First-principles data

compound, space group, case, theory, MLIP migration energy for vacancy-mediated Fe diffusion along the most favorable pathway [eV]
Mn₃Fe₃Ga₂, #47, "ion: Fe, by: vacancy, directions: 1", a learned potential (on structures that it relaxed and DFT didn't), 1.11
Fe5Co4Ge, C2/m, "ion: Fe, by: vacancy, directions: 1", a learned potential (on structures that it relaxed and DFT didn't), 1.23